DFT results

crystal & symmetry & system & experiment & functional & remark & result \\
\hline
TiPd & P21/m & (010) surface, 13.6 Å film & - & optB86b-vdW & doubtful: it includes the strain energy of another functional's geometry & surface energy 2.10 J/m2 \\
In2Ga3AlN6 & R3 & - & - & SOGGA11-X & - & calculated widest gap near the Fermi level 4.362 eV; calculated gap between filled and empty levels 4.362 eV \\
Sr2AlGeAs & P-1 & neutral Al monovacancy, pure-element reservoirs, 30-atom supercell & - & PBEsol & - & defect formation energy 0.93 eV \\
In4Ga4As3Sb5 & Pmm2 & neutral As interstitial, 32-atom cell, from the pure elements & - & MS0 & doubtful: it includes the strain energy of another functional's geometry & defect formation energy 2.11 eV \\
Ba2IrO4 & I4/mmm & Si substituting for O (next to 1 Ir), 1 in 20 & - & r²SCAN & - & density of states within about 0.4 eV of the Fermi level 0.483 states/eV per atom \\
La3Y2LuO9 & P3m1 & neutral La vacancy (site 2 of 3), 30-atom cell, from the pure elements & - & r²SCAN & - & defect formation energy 12.21 eV \\
In2Te3 & C2/m & - & In2Te3 (F-43m): band gap 1.0 eV (298 K) & rev-vdW-DF2 & - & calculated band gap 0.00 eV \\
Sc2VAlO6 & R3 & Si incorporated on the Al sublattice, on 1 of 4 sublattice sites & - & r²SCAN & - & net spin moment of the cell 9 μB; largest spin moment on one atom 1.765 μB \\
Sr2PtI & P21/m & - & - & r²SCAN & - & lattice constant a 6.353 Å; lattice constant b 4.533 Å; lattice constant c 9.306 Å \\
MoPt5 & P-62m & - & - & MEAM (force field) & without LO-TO splitting & top optical phonon 208 cm-1 \\
LiCl & - & (110) film, about 12 Å thick & - & PBEsol+D3(BJ) & - & ionization energy 5.70 eV \\
Zr5TaRu8Ga2 & P2/m & - & - & MGGAC & - & density of states within about 0.4 eV of the Fermi level 0.268 states/eV per atom \\